With r2SCAN, we obtain for interstitial O at the coincidence interface of tetragonal MoSi2(110) with Ta-terminated WC-type TaN(0001) (most stable interstitial site, one solute atom per 0.71 nm², matched at 4:9 surface cells, rotated by 0.1°, TaN strained by 2.8% and 2.5%) (remark: not checked against measurements; an idealized interface, with no sites tried inside the TaN) a segregation energy from an interstitial site in bulk MoSi2 (negative if bound) of -4.41 eV.
With RPBE, we obtain for O in an interstitial site of the (114) symmetric tilt grain boundary about [1-10] in C11b MoSi2 (areal solute density 1/0.81 nm⁻²) (remark: not checked against measurements) a segregation energy from an interstitial site in bulk MoSi2 (negative if bound) (most stable site) of -2.59 eV.